DFT results

We ran r2SCAN on NaRh4SbAs2 (space group P4/mmm) and found that its K0 is 120 GPa.
We ran r²SCAN+U on diarsenic pentoxide (space group I2_13) and found that its mass per unit volume is 2.53 g/cc. In experiments on As2O5 (amorphous), the density is 4.32 g/cm³ (298 K).
We ran HSE06 on Ba3Nb2O8 (space group R-3) and found that its calculated VBM–CBM gap is 6.17 eV.
When Rb3CuC4 (space group R-3m) is calculated with DD-r²SCANH with spin-orbit coupling, the calculated VBM–CBM gap is 5.62 eV.
We ran r2SCAN on K2PdC4 (space group P-3m1) and found that its K0 is 35 GPa.
We ran r2SCAN on Cu2ZnTiS4 (space group P222) and found that its volume is 20.3 Å3/atom.
When DyPtAuIn (space group P4/nmm) is calculated with PBE (remark: 4f moments left out), the net magnetization is 0.00 μB per atom.
We ran PBEsol on LiCoSi (space group P4/nmm) and found that its volume is 13.7 Å3/atom.
We ran PBE on dinickel boride (space group I4/mcm) and found that its net magnetization is 0.00 μB per atom.
When Mn3FeC2 (space group Pm) is calculated with r2SCAN, the volume is 10.2 Å3/atom.
When Mn3BiSb2 (space group Cmcm) is calculated with r2SCAN, the highest magnetic moment on any atom is 3.97 μB, the magnetic polarization J is 0.98 T, the abs((N_↑ − N_↓)/(N_↑ + N_↓)) at EF is 8 % and the lowest energy among non-FM spin configurations, referenced to FM is 81 meV per magnetic atom.
When MnIrAl (space group I-4m2) is calculated with PBE, the highest magnetic moment on any atom is 3.27 μB, the magnetic polarization J is 0.00 T, the abs((N_↑ − N_↓)/(N_↑ + N_↓)) at EF is 0.0 % and the lowest energy among non-FM spin configurations, referenced to FM is -314 meV per magnetic atom.